Calculated properties

| formula | symmetry | case | method | remark | result |
|---|---|---|---|---|---|
| LiSbS | P2₁/m | - | PET-OMAD-S (machine-learned potential) | - | volume 22.7 Å³ per atom |
| InGa₄Bi | - | film, in (112̄0) orientation,, approx. thickness 7 Å, Sn instead of the outermost Ga | GGA-PBEsol | - | work function 3.78 eV |
| Ba3AgSb2O9 | P-3m1 | neutral Ag-on-Sb antisite, 45-atom cell, from the pure elements | PET-MAD-S 1.6 (machine-learned potential) | - | formation energy 5.28 eV |
| Ca₆Sn₂NS | Fm3̄m | Al_Sn, substitution level 1/8 | PET-MAD-S 1.6 (machine-learned potential) | - | substitution energy 1.85 eV |
| HfRhCuZn | F4̄3m | (110) surface plane, 8.7 Å slab | HSE | - | calculated band gap 0.00 eV |
| ordered Hf₀.₅Zr₀.₅Al₂ | F4̄3m | Sc_Zr, substitution level 1/4 | HSE | - | density of states within about 0.4 eV of the Fermi level 0.285 states/eV per atom |
| Hf4TiV2N7 | R3m | Zr substituting for Hf (site 4 of 4), 8.33% Zr | GGA-PBEsol | doubtful: the cells may be in different spin or electronic states, so their differences needn't come from the stated change | net spin moment of the cell 0.361 μB |
| SrAgZn₂In | Imm2 | - | GGA-PBEsol | - | density of states within about 0.2 eV of the Fermi level 0.530 states/eV per atom |
| Zr₂TiMo₃N₆ | P312 | O_N, substitution level 1/18 | r²SCAN | doubtful: the cells may differ in a second way, such as a distortion that only some of them made, so their differences needn't come from the stated change | lattice constant a 5.088 Å; lattice constant c 5.721 Å; mean distance from the doped site to its 6 nearest neighbours 2.287 Å; change in volume per atom 0.614 % |
| ordered Sn₀.₅Ge₀.₅O₂ | I4₁md | - | r²SCAN | - | formation energy -1.79 eV per atom |
| ordered Ag₃PTe₃.₅S₀.₅ | Pm | - | HSE | - | formation energy -0.09 eV per atom |
| SrAgAl₆ | P4/mmm | V_Sr⁰, 32-atom simulation cell | vdW-DF2 | - | density of states within about 0.4 eV of the Fermi level 0.290 states/eV per atom |
| 6H-silicon carbide | P6₃mc | Te_Si (site 1 of 3), substitution level 1/24 | r2SCAN+rVV10 | doubtful | net spin moment of the cell 0.361 μB; largest spin moment on one atom 0.031 μB |
| Hf2SnSe6 | C2/m | sheet, 2 layers | optB88-vdW | - | electron affinity 5.84 eV |
| zirconium tungstate | Pmn2₁ | V_W⁰ (site 2 of 2), pure-element reservoirs, 44-atom supercell | r²SCAN | - | formation energy 14.36 eV |
| Cd₄Hg₃S₆Se | R3m | V_S⁰ (site 6 of 6), pure-element reservoirs, 42-atom supercell | LDA | doubtful: it includes the strain energy of another functional's geometry | formation energy 2.58 eV |